Simulation summary

1. orthorhombic platinum silicide: r2SCAN+rVV10+SOC density of states within about 0.4 eV of the Fermi level 0.239 states/eV per atom
2. AuInN2Ti4 (No. 187): SG4 density of states within about 0.4 eV of the Fermi level 0.530 states/eV per atom